pristine W(110), reaction Mo(CO)6 → Mo(CO)5* + CO* at a full inhibitor layer of ethanethiol (bound by EtSH → C2H5S* + ½ H2; 6.1 per nm²), 1.48 nm² cell by r2SCAN+rVV10 (remark: the inhibitors move aside, over an unknown barrier) -> transition-state Bader charge of the reacting W atom 0.24 e, transition-state Bader charge of the reacting Mo atom 1.42 e, transition-state Bader charge of the reacting C atom 0.81 e